Simulation summary

## Cu2SiSe2S [Cc], (010) surface, slab: large
the study of adsorption in HSE06 (starting from r2SCAN's structures) results
remark: at this coverage
HSE06-calculated hydrogen adsorption energy ΔE_H: 0.10 eV

## D023 TiAl₃ (114)
the study of adsorption in HSE06 (starting from r2SCAN's structures) results
HSE06-calculated hydrogen adsorption energy ΔE_H: -0.59 eV
HSE06-calculated nitrogen adsorption energy ΔE_N: -1.66 eV
HSE06 adsorption energy of H relative to that of N: 1.07 eV

## tetragonal NaAlGeTe₄ (100) [No. 82], slab: large
the study of adsorption in HSE06 (starting from r2SCAN+rVV10's structures) results
HSE06-calculated hydrogen adsorption energy ΔE_H: 0.55 eV

## orthorhombic Bi₂GeO₅ (310) [No. 36]
the study of adsorption in HSE06 (starting from r2SCAN's structures) results
HSE06-calculated hydrogen adsorption energy ΔE_H: -0.46 eV

## triclinic Pt₈Ge₅As₃Se₈ (001) [No. 1]
the study of adsorption in HSE06 (starting from r2SCAN's structures) results
remark: on one of two sides that nearly tie
HSE06-calculated hydrogen adsorption energy ΔE_H: -0.62 eV
HSE06 adsorption energy of H relative to that of S: -0.37 eV

## chalcopyrite TlCuS2 [I-42d], (102) surface
the study of adsorption in HSE06 (starting from r2SCAN's structures) results
HSE06-calculated hydrogen adsorption energy ΔE_H: -0.27 eV

## 2H-SiC (112̄0) [No. 186], slab: large
the study of adsorption in HSE06 (starting from r2SCAN's structures) results
HSE06-calculated hydrogen adsorption energy ΔE_H: -0.70 eV

## orthorhombic Sr₄SiTeSe (001) [No. 62]
the study of adsorption in HSE06 (starting from r2SCAN+rVV10's structures) results
remark: at this coverage
HSE06-calculated hydrogen adsorption energy ΔE_H: -0.26 eV